Co2NiIn3 (No. 123) was studied in r²SCAN, where its DOS within ~0.2 eV of EF equals 0.504 states/eV per atom, its spin polarisation near the Fermi level equals -20.20 % and its maximum local spin moment equals 1.080 μB.
PbF4 (No. 217) was studied in r2SCAN+D3(BJ) (remark: doubtful: two programs disagree under rev-vdW-DF2), where its computed minimum direct band gap equals 0.359 eV.
CuPb5 (P4/mmm) was studied in r²SCAN, where its DOS within ~0.2 eV of EF equals 0.416 states/eV per atom.
Within LAK, ScVTa2O8 (No. 3) (+3% biaxial strain in the (001) plane) is found to have a computed band gap of 0.98 eV.
FeRu5Si4 (No. 123) was studied in HSE (remark: not the ground state), where its magnetic moment per atom equals 0.45 Bohr magnetons per atom.
Within GGA-PBEsol, NbIr2Co (Ama2) is found to have a computed band gap of 0.00 eV.
Within GGA-PBEsol, In7P3AsSb3 (No. 44) is found to have a lattice parameter a of 3.977 Å, a cell parameter along the b axis of 5.704 Å, a length of lattice vector c of 29.23 Å, a volumetric mass density of 6.694 g/cm3 and a nearest-neighbor distance averaged over all atoms of 2.773 Å.
NiIrCu6 (P4/mmm) (-1% biaxial strain in the (001) plane) was studied in SOGGA, where its volume per atom equals 11.5 Å³/atom.
B2 RhFe (No. 221) (on the lattice of RhGa) was studied in r²SCAN (remark: doubtful), where its elastic stiffness coefficient c11 equals 280.7 GPa.
Within TM, Ba3Ga3Si2SbO14 (P321) is found to have an average electron effective mass of 0.42 mₑ.
Within r²SCAN, Ca6VSO7 (No. 216) is found to have a volume per atom of 15.2 Å³/atom.
Within DD-RSH-CAM, anti-B-sesquioxide-type Mg3N2 is found to have a computed minimum direct band gap of 2.972 eV. In experiments on Mg3N2 (anti-bixbyite, Ia-3), the band gap is 2.8 eV.
Within SevenNet-0 (machine-learned potential), Cs4PtO4 (No. 12) (-1.5% biaxial strain in the (001) plane) is found to have a volume per atom of 25.6 Å³/atom.
K2WCl4I2 (I4/mmm) was studied in GGA-PBEsol, where its DOS within ~0.2 eV of EF equals 1.081 states/eV per atom.
Ca2ZnSO6 (No. 148) was studied in mTASK, where its computed minimum direct band gap equals 3.725 eV.
WO2 (No. 60) was studied in r2SCAN+rVV10, where its computed band gap equals 0.00 eV.
Within GGA-PBEsol, AgAu2Pb (No. 36) (on the lattice of AgAu2Sn) is found to have a nearest-neighbor distance averaged over all atoms of 2.817 Å and a ⟨d⟩ from the Pb site to its 13 NNs of 3.086 Å.
Within MACE-MPA-0 (machine-learned potential), Mg2GaO4 (No. 139) is found to have a formation energy of -1.87 eV/atom.
Within OFR2, CrFe3Se4 (No. 215) (remark: doubtful) is found to have a volume per atom of 20.9 Å³/atom.
Within HISS, Pd4NiCoSn2 (No. 47) is found to have a computed band gap of 0.00 eV.
Within r²SCAN, CrBiO3 (No. 221) (on the lattice of TiBiO3) is found to have a magnetic moment per atom of 0.60 Bohr magnetons per atom. When unstrained CrBiO3 (C2/c) is measured, the saturation moment per atom is 0.01 μB (in a saturating field, approximate weak net moment of antiferromagnet, below 120 K).
VCrGaC (No. 186) was studied in PBEsol+DMFT, where its largest long-lived d-shell local moment in the paramagnetic state equals 0.287 μB, its maximum instantaneous local moment of a d shell equals 1.937 μB and its quasiparticle mass enhancement equals 1.256.
V3BC3 (No. 44) was studied in HSE, where its computed band gap equals 0.00 eV.
hcp Gd (No. 194) was studied in HSE, where its computed band gap equals 0.00 eV. Measurements on it find a band gap of 0 eV (α, a metal, no gap).
Within TM, MgZrPd2 (Fm-3m) is found to have a formation energy of -0.62 eV/atom.
Zr4CuIn3 (No. 123) (on the lattice of Zr4AuIn3) was studied in SevenNet-0 (machine-learned potential), where its elastic stiffness coefficient c44 equals 36.99 GPa, its Hill-averaged Poisson ratio equals 0.395, its longitudinal wave speed cL in a polycrystal equals 4.032 km s⁻¹, its S-wave velocity of the polycrystalline material equals 1.681 km s⁻¹ and its elastic Debye temperature θD equals 202.0 K.
MgSn5Se6 (C2/m) (+5.4% shear strain between [100] and [010]) was studied in GGA-PBEsol (remark: doubtful: the gap is so narrow that the bands may be crossed or inverted), where its computed minimum direct band gap equals 0.282 eV.
Within GGA-PBEsol, Cu2Pt (No. 164) is found to have a DOS within ~0.2 eV of EF of 0.343 states/eV per atom, a mean Fermi speed of 8.481 10⁵ m/s, a shear modulus (VRH average) of 77.82 GPa, a VRH Young's modulus of 207.5 GPa, an elastic stiffness coefficient c11 of 359.6 GPa and an elastic stiffness coefficient c12 of 147.6 GPa.
Within revTPSS, Zr2CoAs2 (No. 194) (remark: doubtful) is found to have a spin polarisation near the Fermi level of -22.16 %.
Within SevenNet-0 (machine-learned potential), Mn2CrSiS6 (No. 146) is found to have a formation energy of -0.52 eV/atom.
CuSiPS (No. 160) was studied in r²SCAN, where its average electron effective mass equals 0.33 mₑ.
Within GGA-PBEsol, Nb4Ir3Pt (P2/m) (at 2.5 GPa) is found to have a DOS within ~0.2 eV of EF of 0.791 states/eV per atom.